Calculated properties

Hf2NiCu in Amm2, #38, biaxial ε_∥ = +0.5%, (001) plane by SevenNet-0 (machine-learned potential) => mean atomic volume 16.8 A^3/atom